Computed values

| formula | symmetry | system | method | closest P-N contact [Å] | closest P-Hf contact [Å] | shortest distance from P to any N site of the undistorted host lattice [Å] | site-to-site distance d for the P jump [Å] |
|---|---|---|---|---|---|---|---|
| HfN | Fm-3m | P diffusing interstitially, at the rate-limiting saddle point for three-dimensional migration, P adjacent to 2 N and 2 Hf, while at equilibrium P replaces one N and pushes it off its site | DFT-r2SCAN | 1.89 | 2.21 | 1.59 | 3.32 |